Calculated properties

r2SCAN+rVV10 predicts that the (001) surface of Sm3Sc(HO2)(SeO4)4(OH)3·4H2O (P1) has a surface energy of 0.30 J/m2. r2SCAN+rVV10 gives K2MgZnAs2 (Ibam) an energy of formation of -0.71 eV/atom.